First-principles data

crystal & symmetry & observed & functional & result \\
\hline
BaSr2Mn2O6(SeO3) & P21, #4 & - & DFT (r2SCAN) & mass density 5.04 g/cm^3; energy above the convex hull of competing phases 105 meV per atom; cohesive energy of the solid 5.02 eV/atom \\
Tc3Ge & P63/mmc, #194 & - & DFT (r2SCAN) & mass density 10.70 g/cm^3; energy above the convex hull of competing phases 155 meV per atom; cohesive energy of the solid 5.61 eV/atom; density of states at the Fermi energy 1.09 per eV per atom \\
CaFe5O9 & P21/c & - & r2SCAN+U & mass density 4.85 g/cm^3; energy above the convex hull of competing phases 55 meV per atom \\
CsBa7Ni9Ru3Zn4GeAs15 & Pmm2 & - & DFT (r2SCAN) & mass density 6.54 g/cm^3; energy above the convex hull of competing phases 51 meV per atom; cohesive energy of the solid 3.91 eV/atom; density of states at the Fermi energy 0.52 per eV per atom \\
chalcopyrite CGSe & - & density = 5.45 g/cm³ (chalcopyrite), cohesive energy = 3.456 eV per atom (mass spectrometry) & DFT (r2SCAN) & mass density 5.55 g/cm^3; energy above the convex hull of competing phases -43 meV per atom; cohesive energy of the solid 3.52 eV/atom \\
GeAsS3F & C2/m, #12 & - & r2SCAN+rVV10 & mass density 3.21 g/cm^3; energy above the convex hull of competing phases 36 meV per atom; cohesive energy of the solid 3.60 eV/atom \\
TlZn2Cl5 & Fd-3m & - & r2SCAN+rVV10 & mass density 3.90 g/cm^3; energy above the convex hull of competing phases 4 meV per atom; cohesive energy of the solid 2.89 eV/atom \\
AgHg2AlO4 & P2/c & - & DFT (PBEsol) & mass density 8.05 g/cm^3; energy above the convex hull of competing phases 130 meV per atom \\
Y12O12(CN2)4TeSe & P2/m & - & r2SCANh & mass density 4.74 g/cm^3; energy above the convex hull of competing phases 25 meV per atom \\
Zr3MoSi4O16 & Pmm2 & - & DFT (r2SCAN) & mass density 4.72 g/cm^3; energy above the convex hull of competing phases 79 meV per atom; cohesive energy of the solid 6.75 eV/atom \\
Ni5Fe4S4 & I4/m, #87 & - & DFT (r2SCAN) & mass density 6.10 g/cm^3; energy above the convex hull of competing phases 123 meV per atom; cohesive energy of the solid 4.39 eV/atom; density of states at the Fermi energy 0.43 per eV per atom \\
Mg4Sb2O9 & P-3c1 & - & DFT (r2SCAN) & mass density 4.98 g/cm^3; energy above the convex hull of competing phases -13 meV per atom; cohesive energy of the solid 4.87 eV/atom \\
tantalum oxide tribromide & P42/mnm, #136 & - & r2SCAN+rVV10 & mass density 5.63 g/cm^3; energy above the convex hull of competing phases -8 meV per atom; cohesive energy of the solid 4.78 eV/atom \\
LiVO3·H2O & P1 & - & r2SCAN+rVV10 & mass density 2.71 g/cm^3; energy above the convex hull of competing phases 27 meV per atom; cohesive energy of the solid 4.80 eV/atom \\
BiNiPd2Te3 & P3m1, #156 & - & DFT (PBEsol) & mass density 9.41 g/cm^3; density of states at the Fermi energy 0.44 per eV per atom \\
HgMn3O7 & P-1, #2 & - & r2SCAN+U & mass density 5.98 g/cm^3; energy above the convex hull of competing phases 22 meV per atom \\